{"compound": "low-cristobalite SiO2 (101) facet carrying trimethylsilyloxy groups at 2.4/nm² and OH at 2.4/nm²", "system": "S atom (in a molecule with no bond to the surface; bonded to 3 O and C) of intact adsorbed MeSO3H, coverage 0.61 per nm²", "method": "r2SCAN+rVV10", "remark": "one of several forms of this termination", "shortest S–O bond [Å]": 1.43, "length of the longest sulfur–oxygen bond [Å]": 1.56, "length of the S–C bond [Å]": 1.76, "vertical position with respect to the top non-H surface atom prior to adsorption [Å]": -0.7}